PBEsol run on HfZrCN (space group Pm), +2% uniaxial strain along [010] finished: lattice constant a = 5.588 Å, lattice constant b = 3.309 Å, lattice constant c = 10.70 Å, density = 10.08 g/cm³, mean distance to the nearest neighbour = 2.275 Å, shortest distance from C to its first shell of neighbours = 2.263 Å
PBE run on CuAu-I GaAlAs2, -0.5% biaxial strain in the (001) plane finished: lattice constant a = 4.042 Å, lattice constant c = 5.758 Å, density = 4.352 g/cm³, mean distance to the nearest neighbour = 2.479 Å, shortest distance from As to its first shell of neighbours = 2.476 Å, longest distance from As to its first shell of neighbours = 2.486 Å